Calculated properties

Formula  Symmetry  Theory  Volume [Å³ per atom]
AlGa4CoTi  P4/mmm  BEEF-vdW  15.6
FeZnSi2N4  P2_1  r²SCAN  10.3
Ni2Pr2Br  P6_3/mmc  r2SCAN+rVV10  23.3
Er3Si5  P-62m  r²SCAN  18.9
AlB4  Pnma  r²SCAN  8.7
Li8Cd4InSn2SbTe16  Pm  r²SCAN  33.4
HgBe31Te32  P-43m  r²SCAN  23.1
TaAu3Se4  P-43m  r2SCAN+rVV10  27.2